How well do first-principles methods describe ilmenite-type MnVO3 (P-1)?

### Curie-Weiss temperature
| source | value | notes |
|---|---|---|
| measured | -430 K | MnVO3 I, triclinic distorted ilmenite, dc susceptibility |
| r2SCAN+U | -66 K | calculated |